Calculated properties

When a surface O atom (bonded to H and Si, and to Ti of the adsorbate; 0.1 Å above the adsorbate-free surface's top heavy atom; one of 2 alike) beside intact adsorbed TiF4 on (101) face of alpha-cristobalite SiO<sub>2</sub> carrying 4.9 hydroxyls per square nanometre as single silanols (at a coverage of 0.61/nm²) is calculated with PBEsol ΔSCF on r²SCAN+rVV10 geometries (remark: its lab check passed, but had no case like this), the core-level O 1s binding energy (from the vacuum level of the adsorbate-free surface, calibrated to one measured line) is 539.39 eV and the core-level O 1s binding-energy shift (relative to the substrate's own line) is 1.45 eV.